First-principles data

Ti(0001) [P6₃/mmc] on a Ba₅Ta₄O₁₅(0001) [P3̄m1] substrate; r2SCAN+rVV10 (remark: this method failed a lab check: work of separation); work of separation 1.90 J/m²
NbN(101̄0) [P6̄m2] on a ZnSe(110) [F4̄3m] substrate; r2SCAN+rVV10; shortest distance across 2.09 Å; interface dipole -0.193 eV
BP(110)/ErSi interface; r2SCAN with HSE06 band edges (remark: this method failed a lab check: a barrier's change between two contacts on one III–V crystal; this method failed a lab check: a barrier's change between two nitrides or other such compounds on Si or Ge; 4f levels left out); electron barrier 1.37 eV; hole barrier 0.581 eV
Cr₃C₂(001) [Pnma] on a CdF₂(111) [Fm3̄m] substrate; r2SCAN+rVV10 (remark: this method failed a lab check: work of separation); work of separation 1.56 J/m²
NdCd(110) [Pm3̄m]/AlN(112̄0) [P6₃mc] contact; r2SCAN+rVV10 with HSE06 band edges (remark: this method failed a lab check: a barrier's change between two metals on one substrate; 4f levels left out); electron barrier 2.59 eV; hole barrier 3.05 eV
junction between KTaO₃ and YScₓIn₁₋ₓO₃ (x = 0.5) (substrate: SrTiO₃(001)); a dielectric-dependent hybrid + spin-orbit coupling (remark: this method failed a lab check: barrier for electrons); electron barrier from the first layer into the second 2.83 eV
film of Ta(110) on HfO₂(001) (tetragonal zirconia structure); r2SCAN+rVV10 with HSE06 band edges; electron barrier 1.63 eV
HoZrPt in #189; DFT (r2SCAN); shear modulus 21 GPa; Young's modulus 60 GPa
junction between CdTe and CdₓMg₁₋ₓTe (x = 0.9375) (substrate: Cd₀.₆₈₇₅Mg₀.₃₁₂₅Te(001)); HSE06 + spin-orbit coupling; electron barrier from the first layer into the second 0.0561 eV; hole barrier from the first layer into the second 0.0399 eV; calculated first layer's gap 1.26 eV; calculated second layer's gap 1.36 eV
vertical SiH/PbI₂ heterostructure of monolayers; r2SCAN+rVV10; binding energy 6.62 meV/Å²; spacing 2.89 Å; interface dipole 0.0179 eV
Fm-3m KCl(110) on Pnma SnSe(100); r2SCAN+rVV10 with HSE06 band edges; valence offset (film less substrate) -2.78 eV; conduction offset (film less substrate) 2.83 eV
RbCl(100) [Fm3̄m] on a ZrO₂(111̄) [P2₁/c] substrate; r2SCAN+rVV10; work of separation 0.410 J/m²; shortest distance across 2.70 Å; interface dipole -1.04 eV